Simulation summary

compound	space group	functional	result
Br<sub>9</sub>Cu<sub>2</sub>MnTl<sub>3</sub>	P-3m1	HSE06	computed band-gap energy 0.00 eV
Ga<sub>6</sub>RhSr	P4/mmm	r2SCAN	width of the hyperbolic frequency range 0.00 eV; absorptive part ε<sub>2</sub> of the interband dielectric function averaged from 800 to 2500 nm 41
I<sub>4</sub>Rb<sub>2</sub>Te	I4/mmm	r²SCAN with spin–orbit coupling	energy separation of the spin-split valence bands 0.00 meV; k-linear spin-splitting coefficient of the valence band 0.00 eV Å; conduction band spin-splitting energy 0.00 meV; spin-splitting parameter α of the conduction band 0.00 eV Å
ScMgPdZn	F-43m	r2SCAN	average volume of scandium atoms by Bader partitioning 11.3 Å^3; average volume of magnesium atoms by Bader partitioning 6.0 Å^3; average volume of palladium atoms by Bader partitioning 28.7 Å^3; average volume of zinc atoms by Bader partitioning 22.8 Å^3
PdPt<sub>3</sub>Se<sub>8</sub>	R-3m	r²SCAN+rVV10	ε<sub>1</sub> at 633 nm 13; ε<sub>2</sub> at 633 nm 18
F<sub>4</sub>ORaV	Fdd2	r²SCAN+U	local magnetic moment on V 0.73 μB; local magnetic moment on O -0.11 μB
Ba<sub>4</sub>HfO<sub>12</sub>Ru<sub>3</sub>	R-3m	r2SCAN	K/μ 2.79; longitudinal speed of sound 5.20 km s⁻¹; transverse sound velocity 2.56 km s⁻¹; mean sound speed 2.87 km s⁻¹; θ<sub>D</sub> 355 K; minimum phonon thermal conductivity 0.99 W/m-K
CuO<sub>2</sub>Pt	Pmmm	r2SCAN	formation energy -0.61 eV atom⁻¹
Mn<sub>7</sub>W<sub>6</sub>	R-3m	r2SCAN	density of states at the Fermi level 0.70 per eV per atom
LaNNiZn	P4/nmm	r2SCAN	L* 76; CIELAB a* -3; colour coordinate b* 7; chroma (C*<sub>ab</sub>) 7
Ba<sub>3</sub>IrO<sub>6</sub>	C2/m	r2SCAN	magnetization M 0.00 μB/atom
Br<sub>6</sub>PaZn	C2/m	r²SCAN+rVV10	effective mass of electrons in the layer plane 1.4 m_0; conduction-band density-of-states effective mass 1.9 m_0; conduction band effective density of states N<sub>c</sub> at 300 K 6.8e+19 per cm³; energy of the next same-spin conduction band above the lowest conduction band 0.22 eV; energy offset to the CBM of the other spin channel 0.39 eV; density-of-states mass m<sub>d</sub>* for holes 22 m_0